formula	case	theory	r(Co–Si) for the bond formed in the first product [Å]	MBO of the newly formed Co–Si bond in product 1	q_Hirshfeld(Co) in product 1 [e]	length of the newly formed H–O bond in the second product [Å]	Mayer bond order (MBO) of the newly formed H–O bond in the second product
gas-phase reaction Co(acac)2 + SiH₂Cl₂ → Co(SiHCl₂)(acac) + Hacac	Hacac: acetylacetone (enol), acac: acetylacetonate	ωB97X-D3(BJ)	2.38	0.94	0.38	1.01	0.86